formula, symmetry, system, method, remark, CBM effective mass [m_e]
Na2GeO2, "P2_12_12_1, #19", -, DFT (PBEsol), -, 1.44
AlScGaInO6, "Cm, #8", "+1.5% biaxial strain in the (001) plane, other dimensions held", DFT (PBE), -, 0.33
ZrGe2SiO8, Pmmm, -, DFT (PBE), -, 0.34
In8Te2Se3S3, "Pm, #6", +0.5% biaxial strain in the (001) plane, PBE+D3(BJ), -, 0.09
TiHfPb2S6, "Pmm2, #25", at 4 GPa, DFT (PBEsol), doubtful, 0.39
Li2GeMoO6, "R-3, #148", -, DFT (PBEsol), doubtful, 1.24
AgAlS2, P3m1, +2% uniaxial strain along [1-100], AM05, -, 0.37
GaInO3, R3c, -, DFT (PBE), -, 0.16
AlInScN3, "Cm, #8", -3.6% biaxial strain in the (001) plane, DFT (PBEsol), doubtful, 0.48
SnSiO4, "F-43m, #216", -, DFT (PBEsol), -, 0.47
Ge3HfO8, "C2/m, #12", -, DFT (PBE), -, 0.27
Ga2InB3N6, "P3m1, #156", at 3 GPa, DFT (PBE), -, 0.47
Mo2Se3Te, "P3m1, #156", -1.2% biaxial strain in the (0001) plane, PBE+D3(BJ), -, 0.48
Ti2HfPb3O9, "P-3m1, #164", -, DFT (PBE), -, 0.70
BaSrTi2O6, Pm, +1.2% biaxial strain in the (001) plane, DFT (PBEsol), -, 0.72
HgAgAsTe3, "Cc, #9", -, DFT (PBE), -, 0.33
gallium(II) telluride (GaTe), -, 2D sheet, PBEsol+D3, -, 0.27
Mg2PI, "R3m, #160", -, PBE+D3, -, 0.19
2H-YCuO2, P63/mmc, at 6 GPa, DFT (PBE), doubtful, 0.74
SnSi2O6, "C222, #21", +3% biaxial strain in the (100) plane, DFT (r2SCAN), -, 0.61
GeSi5N8, "Pm, #6", +2% uniaxial strain along [010], DFT (r2SCAN), -, 0.46
SnCdO2, "P4mm, #99", at 3 GPa, rev-vdW-DF2, -, 0.35
β-germanium(IV) nitride, -, +2% biaxial strain in the (0001) plane, PW91, -, 0.22
NiLi2P2O7, "Imma, #74", -, PBE+U, -, 4.83
2H-copper gallium oxide, -, -, RPBE, -, 0.46
iron orthoniobate (FeNbO4), "Cmmm, #65", -, DFT (r2SCAN), doubtful, 2.49
HfSnO4, "P-42_1m, #113", -, DFT (LDA), -, 0.40
InScO3, "R32, #155", -, optB88-vdW, -, 0.36
SI, "Aea2, #41", -, rev-vdW-DF2, -, 0.74
La2GeSiO7, "Cm, #8", -, DFT (r2SCAN), -, 0.55
MoW2S3Se3, -, "2D sheet, +2% biaxial strain in its plane", DFT (PBE), -, 0.37
Al2GaYN4, "C2/m, #12", +1% uniaxial strain along [100], DFT (r2SCAN), -, 0.48